Computed values

Formula	Case	Functional	Remark	Result
Al(CH₃)₂ClF* + TaF₄* → Ta(CH₃)F₄* + Al(CH₃)ClF* on Al₃Ta(110) (Al termination)	-	rev-vdW-DF2	the saddle is only one stage's, and another may be higher; the barrier may be too low, as DFT didn't follow the whole path; DFT didn't follow the whole path	breaking Al-C bond distance at the TS 2.44 Å; C-Ta bond length in the transition state (forming bond) 2.29 Å; modulus of the imaginary harmonic frequency of the transition structure on a rigid slab 77 cm⁻¹; net Bader charge of the adsorbate at the transition state -2.48 e; ZPE correction to the forward barrier 0.01 eV
reaction Al(CH3CH(CH2)CH3)3* → Al(CH3CH(CH2)CH3)2* + CH3CH(CH2)CH3* on Al-terminated θ-CuAl2(001) precovered with 1.1 acac per nm²	1.83 nm² cell, acac: acetylacetonate	rev-vdW-DF2	the barrier may be too high, as the path starts above the reactants' lowest state; the layer rearranges into a higher form than its reference, and a lower one may exist	breaking Al-C bond distance at the TS 2.66 Å; modulus of the imaginary harmonic frequency of the transition structure on a rigid slab 48 cm⁻¹; net Bader charge of the adsorbate at the transition state -0.65 e; ZPE correction to the forward barrier 0.00 eV
reaction Al(EtCp)* → Al* + (EtCp)* on Al/Ir-terminated IrAl(110)	-	rev-vdW-DF2	the saddle has no imaginary mode on a rigid slab	breaking Al-C bond distance at the TS 3.15 Å; net Bader charge of the adsorbate at the transition state 0.82 e; ZPE correction to the forward barrier -0.09 eV
Al(CH₃CH(CH₂)CH₃)Cp* → Al(CH₃CH(CH₂)CH₃)* + Cp* on Al/Ni-terminated NiAl(110) (* = adsorbed)	-	rev-vdW-DF2	the saddle is mainly another motion than the bond's breaking	breaking Al-C bond distance at the TS 3.02 Å; modulus of the imaginary harmonic frequency of the transition structure on a rigid slab 63 cm⁻¹; net Bader charge of the adsorbate at the transition state 0.15 e; ZPE correction to the forward barrier -0.02 eV